Relaxed structures from a DFT study of Ni on Si's site in SiGe (F-43m); an ordered alloy

They can include metastable forms, forms that only their symmetry keeps from distorting, and reference structures, such as a clean host or a free molecule. Many lattices were held, and may come from another functional. Learned potentials proposed many of the starting structures, and made any amorphous part.

A supercell with the defect (108 Ge, 1 Ni and 107 Si atoms, charge +1, net moment 1 μB), relaxed in HSE06:
216
Lattice="-0.0001 0 -16.6403 16.6402 0 0.0001 0 -16.6402 0" pbc="T T T"
Ge 11.094 -11.094 -16.638
Ge 2.775 -8.319 -16.638
Ge 8.321 -8.321 -16.637
Ge 5.551 -5.551 -16.631
Ge 0.013 -5.542 -16.634
Ge 8.319 -2.776 -16.638
Ge 5.542 -0.013 -16.634
Si 1.405 -15.281 -15.278
Si 6.932 -15.256 -15.253
Si 12.483 -15.258 -15.26
Si 9.708 -12.483 -15.254
Si 15.258 -12.483 -15.26
Si 1.388 -9.706 -15.254
Si 6.936 -9.709 -15.251
Si 12.482 -9.708 -15.254
Si 9.709 -6.936 -15.251
Si 15.256 -6.932 -15.253
Si 1.41 -4.158 -15.256
Si 12.478 -4.163 -15.25
Si 4.157 -1.41 -15.256
Si 9.706 -1.388 -15.254
Si 15.283 -1.404 -15.28
Si 4.164 -12.477 -15.249
Si 4.164 -6.938 -15.249
Si 6.938 -4.164 -15.249
Ge 13.88 -16.638 -13.881
Ge 5.545 -13.87 -13.868
Ge 11.094 -13.87 -13.868
Ge 16.637 -13.879 -13.88
Ge 2.774 -11.092 -13.868
Ge 8.321 -11.097 -13.867
Ge 13.869 -11.094 -13.868
Ge 0.003 -8.318 -13.868
Ge 5.549 -8.324 -13.864
Ge 11.096 -8.321 -13.867
Ge 2.782 -5.551 -13.863
Ge 8.324 -5.549 -13.864
Ge 13.87 -5.545 -13.868
Ge 0.013 -2.779 -13.872
Ge 5.551 -2.783 -13.863
Ge 11.092 -2.774 -13.868
Ge 2.779 -0.013 -13.872
Ge 8.318 -0.003 -13.868
Si 4.161 -15.256 -12.482
Si 9.707 -15.256 -12.482
Si 15.26 -15.26 -12.484
Si 1.395 -12.488 -12.489
Si 6.934 -12.483 -12.479
Si 12.482 -12.482 -12.483
Si 4.162 -9.709 -12.477
Si 9.708 -9.709 -12.48
Si 15.256 -9.707 -12.482
Si 1.388 -6.935 -12.478
Si 6.936 -6.936 -12.478
Si 12.482 -6.934 -12.48
Si 4.164 -4.164 -12.476
Si 9.709 -4.162 -12.478
Si 15.256 -4.161 -12.482
Si 1.389 -1.389 -12.48
Si 6.935 -1.388 -12.478
Si 12.489 -1.395 -12.49
Ge 2.774 -13.87 -11.096
Ge 8.319 -13.87 -11.094
Ge 13.866 -13.867 -11.097
Ge -0.001 -11.097 -11.098
Ge 5.547 -11.096 -11.092
Ge 11.094 -11.094 -11.095
Ge 2.776 -8.321 -11.092
Ge 8.322 -8.322 -11.092
Ge 13.869 -8.319 -11.095
Ge 0.003 -5.546 -11.096
Ge 5.549 -5.549 -11.09
Ge 11.096 -5.547 -11.092
Ge 2.775 -2.776 -11.095
Ge 8.321 -2.777 -11.092
Ge 13.87 -2.773 -11.096
Ge 0.003 -0.003 -11.093
Ge 5.546 -0.003 -11.095
Ge 11.097 0.001 -11.099
Si 1.386 -15.253 -9.708
Si 6.931 -15.256 -9.707
Si 12.479 -15.254 -9.71
Si 4.159 -12.483 -9.706
Si 9.706 -12.482 -9.708
Si 15.254 -12.48 -9.71
Si 1.389 -9.707 -9.706
Si 6.934 -9.708 -9.705
Si 12.481 -9.706 -9.708
Si 4.162 -6.936 -9.705
Si 9.708 -6.934 -9.705
Si 15.256 -6.931 -9.707
Si 1.388 -4.16 -9.708
Si 6.936 -4.162 -9.705
Si 12.482 -4.159 -9.706
Si 4.16 -1.388 -9.708
Si 9.707 -1.389 -9.706
Si 15.253 -1.386 -9.708
Ge -0.001 -13.865 -8.324
Ge 5.545 -13.87 -8.32
Ge 11.091 -13.866 -8.322
Ge 2.775 -11.094 -8.32
Ge 8.319 -11.094 -8.32
Ge 13.866 -11.091 -8.322
Ge -0.001 -8.315 -8.317
Ge 5.547 -8.321 -8.317
Ge 11.094 -8.319 -8.32
Ge 2.774 -5.545 -8.321
Ge 8.321 -5.547 -8.317
Ge 13.869 -5.545 -8.32
Ge 0.002 -2.772 -8.323
Ge 5.545 -2.774 -8.321
Ge 11.094 -2.775 -8.32
Ge 2.772 -0.002 -8.323
Ge 8.315 0.001 -8.317
Ge 13.865 0.001 -8.324
Si 4.153 -15.258 -6.93
Si 9.703 -15.254 -6.934
Si 15.246 -15.246 -6.943
Si 1.378 -12.477 -6.936
Si 6.93 -12.482 -6.932
Si 12.478 -12.478 -6.936
Si 4.159 -9.708 -6.931
Si 9.706 -9.706 -6.932
Si 15.254 -9.703 -6.934
Si 1.395 -6.925 -6.925
Si 6.934 -6.934 -6.931
Si 12.482 -6.93 -6.932
Si 4.163 -4.163 -6.936
Si 9.707 -4.159 -6.931
Si 15.258 -4.153 -6.931
Si 1.384 -1.384 -6.935
Si 6.924 -1.395 -6.925
Si 12.477 -1.378 -6.936
Ge 16.632 -16.633 -5.559
Ge 2.775 -13.86 -5.553
Ge 2.773 -2.773 -5.551
Ge 13.86 -2.775 -5.553
Ge 5.533 -16.637 -5.534
Ge 8.317 -13.867 -5.547
Ge 13.864 -13.864 -5.549
Ge -0.001 -11.089 -5.549
Ge 5.545 -11.094 -5.544
Ge 11.091 -11.091 -5.548
Ge 2.774 -8.318 -5.543
Ge 8.319 -8.319 -5.544
Ge 13.866 -8.317 -5.547
Ge 5.545 -5.545 -5.543
Ge 11.093 -5.545 -5.544
Ge 16.637 -5.535 -5.535
Ge 8.318 -2.773 -5.543
Ge 11.089 0.001 -5.549
Si 6.93 -15.26 -4.154
Si 1.366 -15.246 -4.167
Si 12.471 -15.246 -4.168
Si 4.153 -12.483 -4.156
Si 9.703 -12.48 -4.16
Si 15.246 -12.47 -4.168
Si 1.386 -9.706 -4.16
Si 6.931 -9.707 -4.157
Si 12.479 -9.703 -4.16
Si 4.161 -6.932 -4.157
Si 9.707 -6.931 -4.157
Si 15.26 -6.93 -4.154
Si 6.932 -4.161 -4.158
Si 12.483 -4.153 -4.156
Si 9.706 -1.386 -4.16
Si 15.247 -1.367 -4.166
Si 1.404 -4.136 -4.132
Si 4.134 -1.404 -4.13
Ge 13.854 -16.632 -2.781
Ge 5.534 -13.878 -2.776
Ge 11.089 -13.865 -2.775
Ge 16.632 -13.853 -2.781
Ge 2.772 -11.09 -2.772
Ge 8.315 -11.097 -2.774
Ge 13.865 -11.089 -2.775
Ge 0.003 -8.321 -2.771
Ge 5.546 -8.318 -2.77
Ge 11.096 -8.315 -2.775
Ge 2.779 -5.542 -2.76
Ge 8.318 -5.546 -2.77
Ge 13.878 -5.535 -2.776
Ge 5.542 -2.779 -2.76
Ge 11.09 -2.772 -2.772
Ge 0.014 -2.698 -2.76
Ge 2.695 -0.013 -2.757
Ge 8.321 -0.003 -2.77
Si 4.135 -15.28 -1.368
Si 9.706 -15.253 -1.387
Si 15.248 -15.247 -1.407
Si 1.384 -12.478 -1.389
Si 6.924 -12.488 -1.378
Si 12.478 -12.478 -1.395
Si 4.16 -9.706 -1.385
Si 9.707 -9.707 -1.384
Si 15.253 -9.706 -1.387
Si 1.389 -6.934 -1.385
Si 6.935 -6.935 -1.386
Si 12.488 -6.924 -1.378
Si 4.158 -4.158 -1.363
Si 9.706 -4.16 -1.385
Si 15.281 -4.136 -1.369
Ni 1.393 -1.394 -1.381
Si 6.934 -1.389 -1.385
Si 12.479 -1.384 -1.389
Ge 0.017 -0.014 -0.078
Ge 2.773 -13.861 0
Ge 8.318 -13.87 0
Ge 13.861 -13.861 0.002
Ge 0.002 -11.09 -0.001
Ge 5.546 -11.091 0.001
Ge 13.87 -8.318 0
Ge 11.092 -5.545 0.001
Ge 13.863 -2.773 -0.001
Ge 2.726 -2.727 -0.047
Ge 11.091 -0.002 -0.002
